Relaxed structures from a DFT study of SiH2I adsorbed on Si-terminated TaSi2(10-12) precovered with 6.5 I per nm²

They can include metastable forms and reference structures, such as a clean host or a free molecule. Learned potentials proposed many of the starting structures, and made any amorphous part.

A slab (H2I11Si61Ta27), relaxed in rev-vdW-DF2 with the first 45 atoms held:
101
Lattice="14.3049 0 0 -4.6427 10.6756 0 0 0 25" pbc="T T F"
Si 10.787 1.638 6
Si 6.519 2.264 6.038
Si -0.298 5.197 6
Si 9.74 5.822 6.038
Si 2.923 8.755 6
Si -1.344 9.381 6.038
Si 13.721 0.529 6.488
Si 2.636 4.087 6.488
Si 5.857 7.646 6.488
Ta 8.317 0.564 6.88
Si 4.068 1.101 6.86
Ta 11.538 4.123 6.88
Si 7.289 4.66 6.86
Ta 0.454 7.681 6.88
Si 10.509 8.218 6.86
Ta 0.257 3.004 7.31
Ta 3.478 6.563 7.31
Ta 6.698 10.121 7.31
Ta 1.67 0.107 7.74
Ta 4.891 3.665 7.74
Ta 8.112 7.224 7.74
Si 9.069 3.049 7.759
Si -2.015 6.607 7.759
Si 1.205 10.166 7.759
Si 12.182 1.921 8.132
Si 1.098 5.48 8.132
Si 4.319 9.038 8.132
Si 6.761 2.045 8.581
Si 2.493 2.671 8.62
Si 9.981 5.604 8.581
Si 5.714 6.229 8.62
Si -1.103 9.162 8.581
Si 8.935 9.788 8.62
Si 9.695 0.936 9.069
Si -1.389 4.494 9.069
Si 1.831 8.053 9.069
Si 0.042 1.508 9.442
Si 3.263 5.067 9.442
Si 6.483 8.625 9.442
Ta 4.291 0.971 9.461
Ta 7.512 4.53 9.461
Ta 10.733 8.088 9.461
Ta 10.536 3.411 9.891
Ta -0.548 6.97 9.891
Ta 2.672 10.528 9.891
Ta 11.938 0.518 10.27
Si 5.064 3.444 10.307
Ta 0.869 4.095 10.34
Si 8.264 7.01 10.316
Ta 4.085 7.63 10.276
Si -2.814 10.591 10.323
Si 8.184 2.304 10.689
Si 11.408 5.862 10.711
Si 0.334 9.455 10.711
Si 2.701 2.452 11.096
Si 1.69 6.654 11.149
Si 4.907 10.189 11.137
Si 12.789 3.123 11.191
Si 9.069 9.557 11.217
Si 5.886 6.009 11.284
Si 8.92 4.954 11.698
Si -2.123 8.443 11.676
Si 5.703 1.319 11.753
Ta 3.494 4.988 11.964
Ta 6.688 8.508 11.988
Ta 0.253 1.419 12.138
Si 10.391 1.896 12.202
Si -0.67 5.428 12.251
Si 2.528 9.033 12.268
Ta 6.557 3.776 12.386
Ta 9.765 7.375 12.37
Ta 3.301 0.268 12.451
Ta 7.979 0.896 12.844
Ta 0.116 8 12.806
Si 12.121 0.201 12.886
Ta 11.152 4.44 12.929
Si 4.315 7.393 12.894
Si 1.213 4.021 13.014
Si -3.66 9.812 13.037
Si 4.122 2.725 13.088
Si 7.433 6.277 13.28
Si -2.232 6.77 13.499
Si 8.856 3.277 13.567
Si 12.65 2.442 13.737
Si 1.965 6.37 13.74
Si 4.992 9.706 13.681
Si 0.999 10.341 13.766
H 0.414 1.226 14.009
Si 2.01 1.858 14.081
H 2.709 0.112 14.22
I 5.418 3.552 15.085
I 9.629 8.699 15.052
I -1.002 7.77 15.455
I 8.587 1.804 15.622
I 11.097 4.762 15.754
I 7.529 6.098 15.854
I 12.548 1.393 16.088
I 5.149 9.073 16.128
I 2.418 6.015 16.207
I 0.988 10.469 16.341
I 2 1.973 16.538

A slab (H2I11Si61Ta27), relaxed in rev-vdW-DF2 with the first 45 atoms held:
101
Lattice="14.3049 0 0 -4.6427 10.6756 0 0 0 25" pbc="T T F"
Si 10.787 1.638 6
Si 6.519 2.264 6.038
Si -0.298 5.197 6
Si 9.74 5.822 6.038
Si 2.923 8.755 6
Si -1.344 9.381 6.038
Si 13.721 0.529 6.488
Si 2.636 4.087 6.488
Si 5.857 7.646 6.488
Ta 8.317 0.564 6.88
Si 4.068 1.101 6.86
Ta 11.538 4.123 6.88
Si 7.289 4.66 6.86
Ta 0.454 7.681 6.88
Si 10.509 8.218 6.86
Ta 0.257 3.004 7.31
Ta 3.478 6.563 7.31
Ta 6.698 10.121 7.31
Ta 1.67 0.107 7.74
Ta 4.891 3.665 7.74
Ta 8.112 7.224 7.74
Si 9.069 3.049 7.759
Si -2.015 6.607 7.759
Si 1.205 10.166 7.759
Si 12.182 1.921 8.132
Si 1.098 5.48 8.132
Si 4.319 9.038 8.132
Si 6.761 2.045 8.581
Si 2.493 2.671 8.62
Si 9.981 5.604 8.581
Si 5.714 6.229 8.62
Si -1.103 9.162 8.581
Si 8.935 9.788 8.62
Si 9.695 0.936 9.069
Si -1.389 4.494 9.069
Si 1.831 8.053 9.069
Si 0.042 1.508 9.442
Si 3.263 5.067 9.442
Si 6.483 8.625 9.442
Ta 4.291 0.971 9.461
Ta 7.512 4.53 9.461
Ta 10.733 8.088 9.461
Ta 10.536 3.411 9.891
Ta -0.548 6.97 9.891
Ta 2.672 10.528 9.891
Ta 11.943 0.522 10.271
Si 5.025 3.452 10.343
Ta 0.86 4.064 10.304
Si 8.269 7.005 10.318
Ta 4.093 7.646 10.276
Si -2.811 10.558 10.31
Si 8.198 2.313 10.66
Si 11.399 5.878 10.704
Si 0.32 9.433 10.701
Si 2.756 2.441 11.088
Si 4.912 10.177 11.125
Si 12.771 3.089 11.155
Si 1.718 6.625 11.163
Si 9.082 9.551 11.197
Si 5.883 6.041 11.258
Si 5.649 1.382 11.736
Si 8.928 4.911 11.716
Si -2.187 8.433 11.755
Ta 0.272 1.439 12
Ta 6.7 8.529 11.997
Ta 3.452 4.948 12.084
Si 10.388 1.873 12.184
Si -0.698 5.473 12.167
Si 2.553 8.979 12.2
Ta 6.609 3.813 12.306
Ta 3.288 0.177 12.422
Ta 9.723 7.361 12.407
Ta 7.943 0.857 12.784
Ta 11.165 4.389 12.838
Ta 0.095 7.948 12.815
Si 12.188 0.33 12.873
Si 4.394 7.516 12.935
Si 0.995 3.84 13.02
Si -3.729 9.88 13.052
Si 7.378 6.266 13.29
Si 2.945 2.553 13.439
Si 8.79 3.185 13.518
Si -2.26 6.697 13.528
Si 0.962 10.29 13.482
Si 12.882 2.623 13.723
Si 5.282 10.093 13.719
Si 2.009 6.454 13.845
H -1.594 10.425 14.402
I 4.895 4.034 14.508
Si 2.503 1.069 15.114
I 9.547 8.69 15.058
H 1.069 0.799 15.359
I 6.834 0.675 15.454
I 10.062 4.08 15.533
I -1.024 7.763 15.529
I 1.035 4.597 15.672
I 7.041 6.39 15.876
I 3.227 7.51 15.94
I 13.095 1.941 16.219
I 5.78 10.083 16.214
I 3.534 1.156 17.361

A slab (H2I11Si61Ta27), relaxed in rev-vdW-DF2 with the first 45 atoms held:
101
Lattice="14.3049 0 0 -4.6427 10.6756 0 0 0 25" pbc="T T F"
Si 10.787 1.638 6
Si 6.519 2.264 6.038
Si -0.298 5.197 6
Si 9.74 5.822 6.038
Si 2.923 8.755 6
Si -1.344 9.381 6.038
Si 13.721 0.529 6.488
Si 2.636 4.087 6.488
Si 5.857 7.646 6.488
Ta 8.317 0.564 6.88
Si 4.068 1.101 6.86
Ta 11.538 4.123 6.88
Si 7.289 4.66 6.86
Ta 0.454 7.681 6.88
Si 10.509 8.218 6.86
Ta 0.257 3.004 7.31
Ta 3.478 6.563 7.31
Ta 6.698 10.121 7.31
Ta 1.67 0.107 7.74
Ta 4.891 3.665 7.74
Ta 8.112 7.224 7.74
Si 9.069 3.049 7.759
Si -2.015 6.607 7.759
Si 1.205 10.166 7.759
Si 12.182 1.921 8.132
Si 1.098 5.48 8.132
Si 4.319 9.038 8.132
Si 6.761 2.045 8.581
Si 2.493 2.671 8.62
Si 9.981 5.604 8.581
Si 5.714 6.229 8.62
Si -1.103 9.162 8.581
Si 8.935 9.788 8.62
Si 9.695 0.936 9.069
Si -1.389 4.494 9.069
Si 1.831 8.053 9.069
Si 0.042 1.508 9.442
Si 3.263 5.067 9.442
Si 6.483 8.625 9.442
Ta 4.291 0.971 9.461
Ta 7.512 4.53 9.461
Ta 10.733 8.088 9.461
Ta 10.536 3.411 9.891
Ta -0.548 6.97 9.891
Ta 2.672 10.528 9.891
Ta 11.956 0.53 10.28
Si 5.049 3.432 10.311
Ta 0.865 4.066 10.272
Si 8.273 7.027 10.301
Ta 4.07 7.643 10.283
Si -2.814 10.566 10.326
Si 8.175 2.312 10.682
Si 11.415 5.879 10.679
Si 0.319 9.437 10.714
Si 12.776 3.062 11.134
Si 5.803 5.952 11.134
Si 1.689 6.647 11.146
Si 4.934 10.183 11.142
Si 2.686 2.442 11.259
Si 9.111 9.599 11.276
Si 8.95 4.865 11.682
Si -2.173 8.464 11.722
Si 5.643 1.352 11.772
Ta 0.267 1.415 11.998
Ta 3.447 4.971 11.966
Ta 6.697 8.55 12.112
Si 10.421 1.856 12.191
Si -0.696 5.431 12.18
Si 2.583 8.977 12.197
Ta 3.285 0.221 12.436
Ta 6.517 3.776 12.434
Ta 9.746 7.347 12.374
Ta 7.94 0.837 12.789
Ta 11.17 4.41 12.797
Ta 0.082 7.928 12.828
Si 12.272 0.399 12.945
Si 1.091 3.894 12.871
Si 7.331 6.169 12.934
Si 4.396 7.297 12.98
Si 4.149 2.831 13.225
Si -3.694 9.847 13.289
Si 8.838 3.15 13.486
Si -2.295 6.738 13.517
Si 0.969 10.234 13.491
Si -1.154 2.983 13.729
Si 1.833 6.175 13.697
Si 5.14 9.965 13.833
H 3.02 0.261 14.408
I 8.081 7.795 14.736
Si 3.017 1.78 14.928
H 1.586 2.164 15.029
I 6.073 4.433 15.233
I 6.834 0.671 15.448
I 10.004 4.22 15.486
I -0.992 7.599 15.539
I 4.24 8.139 15.645
I 11.083 0.415 15.868
I -3.991 10.031 15.876
I 2.228 5.311 16.09
I -0.724 3.018 16.252
I 3.702 1.52 17.301

A slab (H2I11Si61Ta27), relaxed in rev-vdW-DF2 with the first 45 atoms held:
101
Lattice="14.3049 0 0 -4.6427 10.6756 0 0 0 25" pbc="T T F"
Si 10.787 1.638 6
Si 6.519 2.264 6.038
Si -0.298 5.197 6
Si 9.74 5.822 6.038
Si 2.923 8.755 6
Si -1.344 9.381 6.038
Si 13.721 0.529 6.488
Si 2.636 4.087 6.488
Si 5.857 7.646 6.488
Ta 8.317 0.564 6.88
Si 4.068 1.101 6.86
Ta 11.538 4.123 6.88
Si 7.289 4.66 6.86
Ta 0.454 7.681 6.88
Si 10.509 8.218 6.86
Ta 0.257 3.004 7.31
Ta 3.478 6.563 7.31
Ta 6.698 10.121 7.31
Ta 1.67 0.107 7.74
Ta 4.891 3.665 7.74
Ta 8.112 7.224 7.74
Si 9.069 3.049 7.759
Si -2.015 6.607 7.759
Si 1.205 10.166 7.759
Si 12.182 1.921 8.132
Si 1.098 5.48 8.132
Si 4.319 9.038 8.132
Si 6.761 2.045 8.581
Si 2.493 2.671 8.62
Si 9.981 5.604 8.581
Si 5.714 6.229 8.62
Si -1.103 9.162 8.581
Si 8.935 9.788 8.62
Si 9.695 0.936 9.069
Si -1.389 4.494 9.069
Si 1.831 8.053 9.069
Si 0.042 1.508 9.442
Si 3.263 5.067 9.442
Si 6.483 8.625 9.442
Ta 4.291 0.971 9.461
Ta 7.512 4.53 9.461
Ta 10.733 8.088 9.461
Ta 10.536 3.411 9.891
Ta -0.548 6.97 9.891
Ta 2.672 10.528 9.891
Ta 11.942 0.525 10.276
Si 5.06 3.455 10.303
Ta 0.865 4.106 10.318
Si 8.258 7.005 10.311
Ta 4.085 7.64 10.281
Si -2.803 10.583 10.307
Si 8.196 2.3 10.689
Si 11.405 5.859 10.703
Si 0.348 9.446 10.683
Si 2.645 2.435 11.137
Si 4.913 10.202 11.141
Si 12.789 3.091 11.169
Si 1.694 6.66 11.163
Si 9.063 9.547 11.195
Si 5.872 6.012 11.294
Si 5.743 1.303 11.718
Si 8.923 4.947 11.688
Si -2.136 8.443 11.684
Ta 3.476 4.977 11.993
Ta 6.692 8.515 11.997
Ta 0.282 1.435 12.086
Si 10.416 1.898 12.238
Si -0.7 5.476 12.197
Si 2.535 9.03 12.263
Ta 3.337 0.232 12.377
Ta 6.57 3.776 12.363
Ta 9.76 7.363 12.357
Ta 0.102 8.029 12.802
Si 12.189 0.247 12.898
Ta 7.987 0.894 12.856
Ta 11.155 4.441 12.925
Si 4.31 7.419 12.895
Si 4.174 2.672 12.979
Si 1.096 4.064 12.97
Si -3.686 9.81 12.998
Si 7.432 6.271 13.275
Si -2.245 6.772 13.501
Si 8.851 3.277 13.562
Si 12.82 2.57 13.729
Si 2.013 6.432 13.745
Si 5.029 9.745 13.688
Si 1.001 10.366 13.749
I 1.965 1.372 14.65
I 5.292 3.619 15.029
I 9.602 8.671 15.024
I -1.017 7.776 15.465
I 8.549 1.836 15.637
I 11.033 4.771 15.745
I 7.46 6.107 15.859
I 12.765 1.522 16.113
Si 2.441 6.274 16.079
I 5.127 9.119 16.16
I 0.804 10.646 16.33
H 3.854 5.966 16.44
H 1.996 7.515 16.775
I 1.042 4.424 16.972

A slab (H2I11Si61Ta27), relaxed in rev-vdW-DF2 with the first 45 atoms held:
101
Lattice="14.3049 0 0 -4.6427 10.6756 0 0 0 25" pbc="T T F"
Si 10.787 1.638 6
Si 6.519 2.264 6.038
Si -0.298 5.197 6
Si 9.74 5.822 6.038
Si 2.923 8.755 6
Si -1.344 9.381 6.038
Si 13.721 0.529 6.488
Si 2.636 4.087 6.488
Si 5.857 7.646 6.488
Ta 8.317 0.564 6.88
Si 4.068 1.101 6.86
Ta 11.538 4.123 6.88
Si 7.289 4.66 6.86
Ta 0.454 7.681 6.88
Si 10.509 8.218 6.86
Ta 0.257 3.004 7.31
Ta 3.478 6.563 7.31
Ta 6.698 10.121 7.31
Ta 1.67 0.107 7.74
Ta 4.891 3.665 7.74
Ta 8.112 7.224 7.74
Si 9.069 3.049 7.759
Si -2.015 6.607 7.759
Si 1.205 10.166 7.759
Si 12.182 1.921 8.132
Si 1.098 5.48 8.132
Si 4.319 9.038 8.132
Si 6.761 2.045 8.581
Si 2.493 2.671 8.62
Si 9.981 5.604 8.581
Si 5.714 6.229 8.62
Si -1.103 9.162 8.581
Si 8.935 9.788 8.62
Si 9.695 0.936 9.069
Si -1.389 4.494 9.069
Si 1.831 8.053 9.069
Si 0.042 1.508 9.442
Si 3.263 5.067 9.442
Si 6.483 8.625 9.442
Ta 4.291 0.971 9.461
Ta 7.512 4.53 9.461
Ta 10.733 8.088 9.461
Ta 10.536 3.411 9.891
Ta -0.548 6.97 9.891
Ta 2.672 10.528 9.891
Ta 11.942 0.531 10.282
Si 5.037 3.434 10.335
Ta 0.867 4.065 10.315
Si 8.268 7.026 10.31
Ta 4.092 7.646 10.299
Si -2.794 10.569 10.329
Si 8.208 2.284 10.657
Si 11.401 5.868 10.713
Si 0.332 9.442 10.699
Si 2.78 2.438 11.123
Si 1.722 6.628 11.149
Si 12.756 3.085 11.171
Si 9.115 9.595 11.233
Si 4.912 10.207 11.156
Si 5.886 6.05 11.277
Si 5.668 1.363 11.744
Si 8.963 4.963 11.66
Si -2.167 8.465 11.721
Ta 0.304 1.446 11.983
Ta 3.473 4.931 12.045
Ta 6.722 8.544 11.996
Si 2.537 9.003 12.139
Si 10.374 1.904 12.231
Ta 6.657 3.808 12.249
Si -0.746 5.501 12.168
Ta 9.737 7.393 12.383
Ta 3.368 0.165 12.478
Ta 7.951 0.932 12.846
Ta 0.103 7.969 12.792
Si 12.2 0.366 12.894
Si 0.954 3.945 12.961
Ta 11.16 4.428 12.951
Si 4.325 7.525 12.955
Si -3.655 9.918 13.115
Si 7.433 6.251 13.269
Si 2.719 2.516 13.5
Si -2.288 6.77 13.509
Si 8.828 3.335 13.57
Si 13.052 2.741 13.732
Si 1.898 6.292 13.748
Si 5.174 9.915 13.742
Si 1.206 10.175 13.75
I 4.911 3.985 14.394
H 3.766 0.004 14.456
I 9.514 8.687 15.039
Si 2.746 0.999 15.242
I -1.07 7.75 15.466
I 8.139 1.957 15.613
H 1.643 0.151 15.742
I 10.957 4.631 15.775
I 7.298 6.109 15.855
I -0.574 2.149 16.119
I 2.105 5.576 16.205
I 1.781 9.592 16.194
I 5.826 9.662 16.178
I 3.908 1.716 17.299

A slab (I10Si60Ta27), relaxed in rev-vdW-DF2 with the first 45 atoms held:
97
Lattice="14.3049 0 0 -4.6427 10.6756 0 0 0 25" pbc="T T F"
Si 10.787 1.638 6
Si 6.519 2.264 6.038
Si -0.298 5.197 6
Si 9.74 5.822 6.038
Si 2.923 8.755 6
Si -1.344 9.381 6.038
Si 13.721 0.529 6.488
Si 2.636 4.087 6.488
Si 5.857 7.646 6.488
Ta 8.317 0.564 6.88
Si 4.068 1.101 6.86
Ta 11.538 4.123 6.88
Si 7.289 4.66 6.86
Ta 0.454 7.681 6.88
Si 10.509 8.218 6.86
Ta 0.257 3.004 7.31
Ta 3.478 6.563 7.31
Ta 6.698 10.121 7.31
Ta 1.67 0.107 7.74
Ta 4.891 3.665 7.74
Ta 8.112 7.224 7.74
Si 9.069 3.049 7.759
Si -2.015 6.607 7.759
Si 1.205 10.166 7.759
Si 12.182 1.921 8.132
Si 1.098 5.48 8.132
Si 4.319 9.038 8.132
Si 6.761 2.045 8.581
Si 2.493 2.671 8.62
Si 9.981 5.604 8.581
Si 5.714 6.229 8.62
Si -1.103 9.162 8.581
Si 8.935 9.788 8.62
Si 9.695 0.936 9.069
Si -1.389 4.494 9.069
Si 1.831 8.053 9.069
Si 0.042 1.508 9.442
Si 3.263 5.067 9.442
Si 6.483 8.625 9.442
Ta 4.291 0.971 9.461
Ta 7.512 4.53 9.461
Ta 10.733 8.088 9.461
Ta 10.536 3.411 9.891
Ta -0.548 6.97 9.891
Ta 2.672 10.528 9.891
Ta 11.952 0.524 10.272
Si 5.027 3.454 10.34
Ta 0.859 4.061 10.284
Si 8.272 7.011 10.319
Ta 4.089 7.646 10.298
Si -2.831 10.565 10.289
Si 8.202 2.312 10.668
Si 11.402 5.88 10.71
Si 0.337 9.434 10.686
Si 2.781 2.483 11.147
Si 12.773 3.088 11.149
Si 4.911 10.181 11.136
Si 5.905 6.037 11.231
Si 1.715 6.624 11.152
Si 9.099 9.56 11.236
Si 5.66 1.391 11.725
Si 8.93 4.919 11.733
Si -2.202 8.445 11.751
Ta 0.26 1.423 11.98
Ta 6.698 8.53 12.001
Ta 3.467 4.968 12.066
Si 10.38 1.888 12.181
Si -0.672 5.456 12.184
Si 2.542 9.005 12.202
Ta 3.302 0.194 12.326
Ta 6.607 3.814 12.316
Ta 9.726 7.364 12.417
Ta 7.939 0.866 12.802
Ta 0.08 7.957 12.801
Si 12.205 0.4 12.871
Ta 11.178 4.385 12.853
Si 1.072 3.812 12.964
Si 4.439 7.468 12.985
Si -3.673 9.915 13.112
Si 7.355 6.272 13.302
Si 8.8 3.189 13.542
Si -2.256 6.701 13.524
Si 0.919 10.318 13.473
Si 2.852 2.332 13.563
Si 13.015 2.714 13.722
Si 5.353 10.173 13.719
Si 1.874 6.305 13.792
I 4.82 3.993 14.464
I 9.525 8.696 15.049
I 6.747 0.688 15.487
I -1.043 7.825 15.516
I 10.157 3.977 15.568
I 3.425 7.619 15.633
I 1.173 4.689 15.815
I 7.101 6.321 15.901
I 13.492 1.805 16.091
I 5.858 10.171 16.226
